DFT results

Q: What does DD-PBE0 on HSE06 geometries give for a nearest-neighbor V(Y)–N(O) pair in cubic yttrium sesquioxide (charge -1, spin 1/2, on the Y site with 6 O at a mean 2.28 Å, about C1 symmetry, nucleus: Y with 6 O at 2.22 to 2.37 Å, 3.31 Å from the atom with the most spin) (remark: this charge is never the stable one; the isotropic part lacks core polarization)?
A: The ⁸⁹Y isotropic hyperfine coupling constant is -1.12 MHz and the Y-89 axial HFCC b (A∥ = a_iso + 2b) is -0.38 MHz.